Calculations on perovskite (CaTiO₃)_8 containing 1 Ca-site Y and 1 Ti-site Al (one quasi-random cell, stress-free, space group P1, pseudocubic axes a ≤ b ≤ c) with PBEsol on r2SCAN+rVV10 geometries (remark: not checked against measurements) yield a mean Born effective charge of Ca along a of 2.43 e, a mean Born effective charge of Ca along b of 2.45 e, a mean Born effective charge of Ca along c of 2.51 e, a mean Born effective charge of Y along a of 3.75 e, a mean Born effective charge of Y along b of 4.10 e and a mean Born effective charge of Y along c of 3.62 e. With r2SCAN+rVV10, we obtain for a 5-layer stack of WSe2 in AbA BcB CaC BcB AbA stacking (sites lettered from the bottom, anions in capitals) (remark: not checked against measurements) a calculated band gap of 1.25 eV. Calculations on the etch step *AlCl + *O + HF(g) + HF(g) → *AlCl-F + *O-H + HF(g) (HF splitting its H-F bond over AlCl and O, with a second HF as the proton's relay) on surface-chlorinated α-Al₂O₃(0001) with terminal Cl and bridging OH coverages of 5.1 and 5.1 nm⁻², respectively (1.37 nm² cell) with HSE06-D3(BJ)//r2SCAN+rVV10 (remark: the saddle covers only a later part of the step) yield a calculated gap of the thin slab with its surface states (at the transition state) of 6.57 eV. Calculations on the reaction [C5H9N2]* + RuO4 → [C5H9N2]O2RuO2* at a full inhibitor layer of 1,3-dimethylimidazol-2-ylidene (bound by IMe + H* → C5H9N2*; 0.7 per nm²) on methyl-functionalized amorphous SiO₂ (model of SiOCH) with 2.8 Si-CH₃/nm² and 1.4 OH/nm² (1.45 nm² cell) with HSE06-D3(BJ)//r2SCAN+rVV10 (remark: not checked against measurements; a product has no bond to the surface, and might desorb; one patch of a glass that a learned potential made; the slab may have a lower form) yield a reaction energy (from the separated reactants to the adsorbed products) of -1.85 eV. Calculations on Mn→Al substitution (Mn in place of Al) at the Σ3 (112)[11̄0] symmetric tilt GB in CsCl-structure RhAl (most stable site, one solute atom per 0.87 nm²) with r2SCAN yield a shortest Mn-Al distance from the solute of 2.60 Å, a shortest Mn-Rh distance from the solute of 2.62 Å, a Bader charge of the Mn solute of 0.72 e, a Hirshfeld magnetic moment of the Mn solute of 3.90 μB and a Voronoi volume of the Mn solute of 14.2 Å³. With transition-state theory on ωB97M-V//r2SCAN+rVV10, we obtain for the reaction O-H* + Ru(EtCp)(dmpd) → O-Ru(dmpd)* + EtCpH (Ru(EtCp)(dmpd) = (2,4-dimethylpentadienyl)(ethylcyclopentadienyl)ruthenium) on amorphous Ta₂O₅ with 4.7×10¹⁴ OH/cm² (1.27 nm² cell, gas at 10 Pa) (remark: r2SCAN+rVV10 missed its lab check on sticking probabilities; one patch of a glass that a learned potential made; the saddle may be that of another motion; the slab has a lower form; with estimated vibrations) a log10 of the rate constant of the reaction from the adsorbed state in s⁻¹ (250 °C) of -2.3. Calculations on an O atom (bonded to 2 In and 2 Zn; to 2 In and 1 Zn without the defect; 3.87 Å from the defect) at interstitial H (charge -1; as a hydroxyl; nearest metals Ga at 2.5 Å, Zn at 2.7 Å, In at 2.7 Å, Zn at 3.1 Å and In at 3.2 Å) in amorphous 4:1:1 indium-gallium-zinc oxide with r2SCAN (remark: not checked against measurements; a learned potential made the glass; it may ionize in a larger cell; metals trap two of the electrons, and in HSE06 such forms are almost never as stable as charge +1; without the cell's charged background, about 0.2 eV higher per unit of positive charge; with the core hole its sign may differ) yield an initial-state O 1s binding-energy shift (relative to its element's mean in the defect-free film) of -0.33 eV and an initial-state O 1s binding-energy shift (relative to the same atom without the defect) of -0.36 eV. Calculations on NH₃ on the bare InAs(110) surface (coverage 0.64 per nm², intact) with r2SCAN+rVV10 (remark: this method missed its lab check) yield an adsorption energy (negative if bound) of -1.17 eV. With transition-state theory on rev-vdW-DF2//r2SCAN+rVV10 (no better than guessing on published processes), we obtain for the initial uptake of tricarbonyl(2,3-dimethylbutadiene)ruthenium after the inhibitor (dimethylamino)trimethylsilane (100 Pa; a layer with a one-molecule gap in each cell wherever it stays, which leaves SiOCH with none) on bare Ru(0001) surface versus a methylated amorphous SiO₂ surface used to model SiOCH, with 2.8 Si-CH₃ and 1.4 OH per nm² (precursor at 10 Pa) (remark: this method missed its lab check on sticking probabilities; first steps on ideal surfaces, not a film's selectivity; one patch of a glass that a learned potential made; the limits are for a further step that takes 1 s or no time; the slab may have a lower form; this approach missed its lab check on selectivity; uptake on Ru(0001) may be too high; uptake on SiOCH may be too low) a lower limit of log10 of the uptake rate on Ru(0001) over that on SiOCH (250 °C) of 12.6, a lower limit of log10 of the uptake rate on Ru(0001) over that on SiOCH (350 °C) of 11.6, a upper limit of log10 of the uptake rate on Ru(0001) over that on SiOCH (250 °C) of 15.0 and a upper limit of log10 of the uptake rate on Ru(0001) over that on SiOCH (350 °C) of 14.0. Calculations on the 12-formula-unit anatase TiO₂ cell containing 2 Y_Ti and 1 oxygen vacancy (V_O) (lowest arrangement found, stress-free, space group P1, the ideal anatase cell's axes a ≤ b) with PBEsol (remark: not checked against measurements) yield a lattice constant a of 3.786 Å, a lattice constant b of 3.884 Å, a lattice constant c of 10.018 Å, a volume per formula unit of 36.82 Å³ and a largest deviation of a cell angle from 90° of 0.4 degrees. With r2SCAN, we obtain for an O atom (neighbours Ga at 1.85 Å (which has 4 O), Ga at 1.89 Å (3 O), In at 2.21 Å (5 O), In at 2.58 Å (5 O); 3.02 Å from the defect) at interstitial H (charge -1; as H on metal; nearest metals Ga at 1.5 Å, Ga at 3.2 Å and In at 4.0 Å) in a-InGaZnO₄ at a low density of 4.75 g/cm³ (remark: such values missed their lab check; a learned potential made the glass; usually not the lowest form at this charge; the sign means little, as η is near 1) a quadrupole coupling C_Q of ¹⁷O of -3.24 MHz and a field-gradient asymmetry η of 0.94. With transition-state theory on HSE06-D3(BJ)//r2SCAN+rVV10, we obtain for the reaction H(g) + Br* → HBr(g) (abstraction by a radical) at a surface Si atom on Br-covered Si(111) (1.15 nm² cell) (remark: r2SCAN+rVV10 missed its lab check on barriers; a structure isn't fully relaxed; its electronic state is in doubt) a log10 of the rate of crossing the barrier in s⁻¹ (from the gas at 1 Torr, per free site, 1000 °C) of 5.4.